DFT results

| crystal | space group | case | theory | remark | result |
|---|---|---|---|---|---|
| Ba2SrS3 | - | (100) film, about 11 Å thick ({110} on the underlying cubic axes), with Ca for the outermost Ba | HISS | - | computed direct band gap 2.956 eV |
| LaRuFeP2 | I-4m2 | (100) surface, 3.9 Å film | HSE | doubtful | work function Φ 4.4 eV |
| Zr8Au (110) surface | I4/mmm, tetragonal | 13.5 Å film | EAM (force field) | - | surface energy γ 1.4 J m⁻² |
| Zr5Zn | P4/mmm | (110) surface, 6.7 Å film | r²SCAN | - | surface energy γ 1.6 J m⁻² |